1. (101) twin boundary of C54 TiSi2 with an interstitial F atom, one solute atom per 0.80 nm², with a the shortest axis and c the longest: PBEsol (remark: not checked against measurements) segregation energy at the most stable site, relative to an interstitial site in bulk TiSi2 (negative = favourable) -0.25 eV